Computed values

Within r2SCAN, Ba3Au3Zn8 in Immm is found to have a worst-axis ρ_0λ of 36.1 ×10⁻¹⁶ Ω m².
lanthanum iridium tin germanide (La₂Ir₄Sn₃Ge) in P4̄m2 was studied in r2SCAN, where its worst-axis ρ_0λ equals 56.8 ×10⁻¹⁶ Ω m².
Within r2SCAN, Nb₂CSe in P6₃/mmc is found to have a worst-axis ρ_0λ of 35.6 ×10⁻¹⁶ Ω m².
RbZn₃C₄O₁₂ in R32 was studied in r2SCAN, where its worst-axis ρ_0λ equals 99.5 ×10⁻¹⁶ Ω m² and its spin polarization of the current equals -100 %.
ScCrRh₂ intermetallic in P4/mmm was studied in r2SCAN, where its worst-axis ρ_0λ equals 15.7 ×10⁻¹⁶ Ω m².
Within r2SCAN, Ni₄CaAsP₂ in P4/mmm is found to have a worst-axis ρ_0λ of 14.3 ×10⁻¹⁶ Ω m².
Ba6Zn5In in Cmmm was studied in r2SCAN, where its worst-axis ρ_0λ equals 25.8 ×10⁻¹⁶ Ω m².
copper indium chromium sulfide (CuInCr₄S₈) in R3m was studied in r2SCAN, where its worst-axis ρ_0λ equals 66.7 ×10⁻¹⁶ Ω m² and its spin polarization of the current equals 100 %.
Within r2SCAN, Ti₂NbMo₂ intermetallic in R3̄m is found to have a worst-axis ρ_0λ of 10.8 ×10⁻¹⁶ Ω m² and a spin polarization of the current of 1 %.
Within r2SCAN, dysprosium manganese boride (DyMnB₄) in Pbam is found to have a worst-axis ρ_0λ of 56.0 ×10⁻¹⁶ Ω m².
Mg4Ag3Au in R-3m was studied in r2SCAN, where its worst-axis ρ_0λ equals 11.0 ×10⁻¹⁶ Ω m².
Cu3GeSe3S in Cm was studied in r2SCAN, where its worst-axis ρ_0λ equals 23.3 ×10⁻¹⁶ Ω m².
Within r2SCAN, Zr₂Cu₃Ga intermetallic in Fmmm is found to have a worst-axis ρ_0λ of 22.3 ×10⁻¹⁶ Ω m².
Within r2SCAN, Ca₅Au₃ intermetallic in I4/mcm is found to have a worst-axis ρ_0λ of 26.2 ×10⁻¹⁶ Ω m².
gold gallium antimonide (Au₆GaSb₂) in C2/m was studied in r2SCAN, where its worst-axis ρ_0λ equals 20.2 ×10⁻¹⁶ Ω m².
Ba₂PtSn₂ intermetallic in C2/m was studied in r2SCAN, where its worst-axis ρ_0λ equals 89.2 ×10⁻¹⁶ Ω m².
Within r2SCAN, TaV₂Mo₃ intermetallic in P4/mmm is found to have a worst-axis ρ_0λ of 8.35 ×10⁻¹⁶ Ω m².
Within r2SCAN, CrCo₂Ni₅ intermetallic in Pbam is found to have a worst-axis ρ_0λ of 11.7 ×10⁻¹⁶ Ω m² and a spin polarization of the current of 17 %.
samarium cobalt boride (SmCo₄B) in P6/mmm was studied in r2SCAN, where its worst-axis ρ_0λ equals 19.5 ×10⁻¹⁶ Ω m² and its spin polarization of the current equals 36 %.
Within r2SCAN, Ca2NiAs2 in C2/m is found to have a worst-axis ρ_0λ of 123 ×10⁻¹⁶ Ω m².
Zr₂Rh₃Pd₃ intermetallic in Pmmm was studied in r2SCAN, where its worst-axis ρ_0λ equals 14.2 ×10⁻¹⁶ Ω m² and its spin polarization of the current equals -15 %.
scandium indium antimonide (Sc₅In₂Sb) in I4/mcm was studied in r2SCAN, where its worst-axis ρ_0λ equals 32.9 ×10⁻¹⁶ Ω m² and its spin polarization of the current equals 23 %.
Within r2SCAN, Mg₂Pt₂In intermetallic in P4/mbm is found to have a worst-axis ρ_0λ of 21.3 ×10⁻¹⁶ Ω m².
Within r2SCAN, Mg₄CrRh₅ intermetallic in P4/mmm is found to have a worst-axis ρ_0λ of 21.7 ×10⁻¹⁶ Ω m².